First-principles data

Ta<sub>54</sub>N<sub>36</sub>O<sub>10</sub> as a non-crystalline solid, melt-quench model by r²SCAN on PBEsol geometries (remark: a learned potential made the glass) → g(E<sub>F</sub>) 0.34 states/(eV atom)
gaseous Si(nPr)Cl, name: chloro(propyl)silicon by G0W0@ωB97X-D3(BJ)//ωB97X-D3(BJ) (remark: not checked against measurements) → BE of occupied level 10 (levels counted from the highest, degeneracies grouped) 22.4 eV, BE of occupied level 11 (levels counted from the highest, degeneracies grouped) 25.0 eV, BE of occupied level 12 (levels counted from the highest, degeneracies grouped) 25.2 eV
non-crystalline Ga-Zn oxide of metal composition Ga:Zn = 1:5, O atom (bonded to 1 Ga and 2 Zn; 3.34 Å from the defect) at an O vacancy holding one H (charge -1; as H on metal; the missing O was bonded to 1 Ga and 3 Zn; nearest metals Zn at 1.6 Å, Zn at 2.2 Å, Zn at 2.2 Å, Ga at 2.3 Å and Zn at 3.3 Å) by LAK on r²SCAN geometries (remark: such values missed their lab check; a learned potential made the glass; it may ionize in a larger cell; metals trap two of the electrons, and in HSE06 such forms are almost never as stable as charge +1) → ¹⁷O C_Q 4.95 MHz
pristine Ir(111), ordered monolayer of the carboxylic acid C12H25NO2 (R-COOH → RCOO* + ½ H2, R = 11-aminoundecyl), 1-molecule cell, 3.93 molecules/nm² by BEEF-vdW on rev-vdW-DF2 geometries (remark: not checked against measurements; a thicker slab probably binds a little more strongly) → energy change per molecule on reaction of the gas with the uncoated surface (negative if energy is released) -1.25 eV
parallel-plate capacitor of wurtzite-type Al<sub>0.67</sub>Sc<sub>0.33</sub>N(0001) with both Pt(111) plates grounded, 8 cation planes thick, ordered alloy with zigzag chains of the rarer cation, fcc Pt strained to fit the film, abrupt single-domain model, with Al in place of the metal of the electrode's first plane at its top interface, polarized toward the top interface, planes counted from the interface that the polarization points away from by r²SCAN+rVV10 (remark: not checked against measurements; an electrode reconstructed) → out-of-plane polar displacement of cations relative to anions in cation layer 1 0.42 Å, out-of-plane polar displacement of cations relative to anions in cation layer 2 0.49 Å, out-of-plane polar displacement of cations relative to anions in cation layer 3 0.49 Å, out-of-plane polar displacement of cations relative to anions in cation layer 4 0.49 Å, out-of-plane polar displacement of cations relative to anions in cation layer 5 0.49 Å, out-of-plane polar displacement of cations relative to anions in cation layer 6 0.49 Å
monoclinic gallium oxide, defect pair of a Ti-for-Ga substitution and a C-for-O substitution, charge 0, spin 1/2, on the Ga site with 6 O at a mean 2.00 Å and the O site with 3 Ga at a mean 1.87 Å, about Cs symmetry, nucleus: Ti with 1 C at 1.91 Å and 5 O at 1.92 to 2.15 Å, part of the defect, 1.91 Å from the atom with the most spin by HSE06 (remark: transition-metal guests' couplings missed their lab check; this charge is never the stable one; the orbital term is left out, and may be large) → dipolar hyperfine constant T for ⁴⁷Ti (A∥ = a<sub>iso</sub> + 2T) 2.69 MHz
amorphous InGaZnO<sub>4</sub> after 0.9 per nm² O-to-2 F replacements on the bare surface, recoil ejection of F from the surface, kick along the outward normal to the F atom, which has 1 F-In and 1 F-Ga bonds to the surface and is outermost, 1.16 nm² cell at 0 K, one trajectory after a recoil of 6.613 eV by r²SCAN molecular dynamics (remark: a learned potential made the glass) → instantaneous restoring force experienced by F at time 6.74 fs 2.87 eV/Å, instantaneous restoring force experienced by F at time 14.35 fs 2.76 eV/Å, instantaneous restoring force experienced by F at time 21.78 fs 2.18 eV/Å, instantaneous restoring force experienced by F at time 32.32 fs 1.34 eV/Å, instantaneous restoring force experienced by F at time 44.68 fs 0.73 eV/Å, instantaneous restoring force experienced by F at time 58.57 fs 0.43 eV/Å
gaseous MoBr4, name: molybdenum tetrabromide by binary-encounter-Bethe (BEB) theory on G0W0 levels//ωB97X-D3(BJ) (remark: not checked against measurements) → total electron-impact ionization cross section at 10 eV 0.185 Å², total electron-impact ionization cross section at 12 eV 1.07 Å², total electron-impact ionization cross section at 15 eV 4.95 Å², total electron-impact ionization cross section at 20 eV 10.7 Å², total electron-impact ionization cross section at 30 eV 17.3 Å², total electron-impact ionization cross section at 50 eV 21.6 Å²
clean InN(10-10), reaction GaCl3(g) → GaCl2* + Cl* (dissociative adsorption; GaCl2 goes to the In atom and Cl to the N atom) at two top atoms that face each other across a trough (bare In and bare N), 1.61 nm² cell by HSE06-D3(BJ)//r²SCAN+rVV10 (remark: r2SCAN+rVV10 missed its lab check on barriers; a carrier lies partly on the slab's underside; its electronic state is in doubt) → forward reaction barrier from the adsorbed state 2.75 eV, relative energy of the transition state (zero = separated reactants) -1.06 eV, ΔE‡_rev 0.18 eV
gas-phase dissociative electron attachment e⁻ + FeCpMe(CO)2 → FeMe(CO)2 + Cp⁻ by PBE0-D3(BJ)//ωB97X-D3(BJ) (remark: not checked against measurements; the double hybrid and the other functionals disagree; a ground state's spin is unsure) → thermochemical threshold at 0 K 1.60 eV
zincblende gallium arsenide, native As interstitial, total magnetic moment 0 μB for q = +1 and 1 μB for q = 0, metastable configuration at q = 0 by r²SCAN (remark: such energies were too low in their lab check) → vertical electron photoionization energy of the defect in charge state 0 0.86 eV, E<sub>em</sub>^vert (h⁺ capture, initial q = 0) 0.10 eV
Cl-decorated O vacancy near the interface of amorphous ZrO<sub>2</sub> on amorphous Al<sub>2</sub>O<sub>3</sub>, depth in a-Al<sub>2</sub>O<sub>3</sub> = 0.1 Å, relative to interface 1 by HISS (remark: one site in one model; the same calculation in HSE06 missed its lab check) → E(+1/0) − E<sub>V</sub>, with E<sub>V</sub> of amorphous ZrO<sub>2</sub> 5.17 eV
2×1 dimer-reconstructed (100) face of Si<sub>0.5</sub>Ge<sub>0.5</sub>, with one Cl bonded to each dimer atom, once it has adsorbed 13.1 × 10¹⁴ O cm⁻², removal of one surface atom as SiCl(g), in-plane supercell area: 1.23 nm2 by RPBE//r²SCAN+rVV10 (remark: not checked against measurements; a rebuilt layer, which a real surface needn't reach; an upper bound; one random arrangement of the alloy) → lowest-energy removal cost among the sites examined, any ligands taken off the surface 5.44 eV
m-hafnium oxide, defect pair of an O vacancy and an Al-for-Hf substitution, O site type: 4 × Hf at mean 2.20 Å, spin polarization 1 μB at q = 0 and 0 μB at q = -1, metastable minimum used for q = 0 by HISS (remark: such values missed their lab check) → vertical emission energy for radiative capture of an electron by the defect in charge state 0 0.71 eV, vertical electron photoionization energy of the defect in charge state -1 2.83 eV
Y<sub>2</sub>O<sub>3</sub> with an amorphous structure, one He atom by transition-state theory on r²SCAN+rVV10 (remark: not checked against measurements; a learned potential made the glass; uncertain by an order of magnitude or more; a real film may be far more permeable; in some cells counted from a lower form of the glass) → base-10 logarithm of the dilute-gas permeability P in mol/(m s Pa) at 25 °C, median across 5 cells -38.2, base-10 logarithm of the dilute-gas permeability P in mol/(m s Pa) at 200 °C, median across 5 cells -29.1, base-10 logarithm of the dilute-gas permeability P in mol/(m s Pa) at 400 °C, median across 5 cells -24.5
Y at an Ta site in a-Cu<sub>50</sub>Ta<sub>50</sub>, average over sites by r²SCAN (remark: not checked against measurements; a learned potential made the glass; only 2 sites gave a value) → E<sub>sub</sub> with μ_Y and μ_Ta set to the bulk elements 0.98 eV